Computed values

compound	case	method	remark	result
InGaZnO4 in the amorphous phase	O atom (bonded to 1 In and 2 Zn; to 1 In and 3 Zn without the defect; 2.36 Å from the defect) at an O vacancy (charge +2; the missing O was bonded to 1 Ga and 3 Zn; nearest metals Zn at 2.1 Å, Zn at 2.1 Å, Ga at 2.1 Å, Zn at 2.3 Å and Ga at 3.1 Å)	r2SCAN	such values missed their lab check; a learned potential made the glass	quadrupole coupling C_Q of ¹⁷O 2.91 MHz; field-gradient asymmetry η 0.71
α-cristobalite SiO2(101) with 4.9 single silanols per nm²	surface O atom (bonded to H and Si, and to B of the adsorbate; donating an H bond to O; 0.1 Å below the adsorbate-free surface's top heavy atom) beside intact adsorbed BCl3, coverage 0.61 per nm²	r²SCAN on r²SCAN+rVV10 geometries	-	Bader charge of O (ground state) -1.55 e; Bader charge of O (with the core hole, counting its charge) -0.96 e